Crystal, Symmetry, Case, Functional, Remark, Result
H interstitial in amorphous In-Hf-Zn-O (In:Hf:Zn = 3:1:2), -, 145-atom sample no. 5, DD-PBE0 + transition-state theory with r²SCAN prefactors, "a learned potential made the glass; the activation energy is too high, to judge by measurements on In-Ga-Zn oxides", "log10 of the defect's diffusivity in cm²/s (at 100 °C, Fermi level at the conduction band minimum, with trapping at charge -1) -22.0; log10 of the defect's diffusivity in cm²/s (at 200 °C, Fermi level at the conduction band minimum, with trapping at charge -1) -17.7; log10 of the defect's diffusivity in cm²/s (at 300 °C, Fermi level at the conduction band minimum, with trapping at charge -1) -14.9; log10 of the defect's diffusivity in cm²/s (at 400 °C, Fermi level at the conduction band minimum, with trapping at charge -1) -12.9"
wurtzite GaN with 16.7% Ca and 16.7% Zr on the cation sublattice, -, "(0001) film at -2% biaxial strain, one quasi-random Ga32Ca8Zr8N48 cell", r²SCAN+rVV10, not checked against measurements, lattice constant a 3.288 Å; lattice constant c 5.398 Å
Rh, "Fm-3m, No. 225", "free-standing 1.14 nm thick (100) film, 6 atomic layers, with 6.9 Cl atoms/nm² adsorbed in an ordered layer on the top face", RPBE on rescaled r²SCAN geometries, not checked against measurements, "adsorption energy per Cl atom (against ½ Cl2, negative if bound, without zero-point energy) -1.61 eV"
rs-Al0.75Sc0.25N with 2.08 cation% Zn and 2.08 cation% Hf, -, "stress-free, one quasi-random Al34Sc12HfZnN48 cell", DFT (PBEsol), not checked against measurements, lattice constant a 4.191 Å
HfZrO4, Pc, "W on Hf's site next to interstitial H, polar orthorhombic phase, Hf and Zr in alternate (001) planes, charge -1, C1 symmetry, local vibrational mode: the 2nd highest of 3", RPBE at r²SCAN's lattice, -, harmonic wavenumber 1447 cm-1
aqueous [WO2Cl(OH)2(H2O)]⁻/[WOCl(OH)4]²⁻ couple, -, -, ωB97M-V/C-PCM//B3LYP-D4 with no outer waters and a literature proton hydration energy, the same calculation in ωB97M-V/SMD missed its lab check, standard reduction potential vs SHE -1.26 V
a-GaZnO (Ga:Zn = 1:2), -, "O atom (bonded to 4 Zn; 3.25 Å from the defect) at interstitial H (charge +1; as a hydroxyl; nearest metals Ga at 2.4 Å, Zn at 2.5 Å, Zn at 2.6 Å, Zn at 2.8 Å and Ga at 2.9 Å)", HSE06 on r²SCAN geometries, such values missed their lab check; a learned potential made the glass; includes a lasting rearrangement of the glass, quadrupole coupling C_Q of ¹⁷O 1.92 MHz
Si monovacancy near the interface between Si2N2O and Si(001), -, "5.0 Å into the Si from interface 2, at a site bonded to 4 Si", DFT (r2SCAN), one site in one model; one charge is only metastable; a nearby site is lower; a lower state of another sort isn't counted; the carrier is trapped on other atoms nearby; the same calculation in HSE06 missed its lab check, transition level above valence band of Si (-1/-2) 1.16 eV
monoclinic HfO2, P21/c, "Sc on Hf's site next to Y on Hf's site, charge -1, spin 1/2, about C1 symmetry, nucleus: Hf with 7 O at 2.02 to 2.21 Å, 2.17 Å from the atom with the most spin", r²SCAN on HSE06 geometries, this charge is never the stable one, net spin on the atom (in its Voronoi cell) -0.015 electrons
bare GaAs (110) substrate, -, "I atom (in H2ISi; bonded to Si) of reacted SiH2I2 (split into H2ISi (on As) and I (on Ga)), coverage 0.74 per nm²", r²SCAN+rVV10, other products may be lower, bond length I-Si 2.49 Å; height above the adsorbate-free surface's top heavy atom 1.9 Å
one P atom on free-standing monolayer h-BN with a tetravacancy centred on a missing N (the N and its three neighbours) whose 6 edge atoms are O, -, -, r²SCAN+rVV10, r2SCAN+rVV10 missed the one such barrier measured, energy relative to the free atom (at the transition state for passing through) 1.78 eV; energy relative to an adatom on the pristine sheet (at the transition state for passing through) 1.92 eV
Be-for-W substitution in amorphous WSi2, -, mean over sites, DFT (r2SCAN), not checked against measurements; a learned potential made the glass; sites were chosen for an easy hop of the host's atom, barrier to hop into a neighbouring W vacancy 0.72 eV